Simulation summary

Ba5S6Sn (C2/m, monoclinic)
functional: WC
remark: doubtful
hole mass (harmonic mean over directions): 1.609 m_e